{"compound": "intermetallic HfAuIn", "space_group": "P63mc, hexagonal", "method": "r2SCAN", "energy of the cheapest swap of two unlike atoms [eV]": 1.02}
{"compound": "intermetallic Ni3Rh", "space_group": "Pm-3m, cubic", "system": "interstitial H (H_i)", "method": "r2SCAN", "binding energy of one added H atom [eV]": -0.12, "volume that one added H atom takes up [Å³]": 2.5, "change of the cell's net moment with one H atom added [μB]": -0.14, "net moment lost on adding one H atom [μB]": 0.14}